{"compound": "CdSn2O2Br2", "space_group": "#12", "method": "r2SCAN-L", "harmonic average of the effective mass of holes over crystal directions [m_0]": 1.137}
{"compound": "VMoO5", "space_group": "#8", "system": "(010) surface, slab thickness = 3.7 Å", "method": "PBEsol+DMFT", "maximum PM-phase persistent d-shell moment [Bohr magnetons]": 0.974, "largest unscreened (instantaneous) d-shell local moment [Bohr magnetons]": 1.630}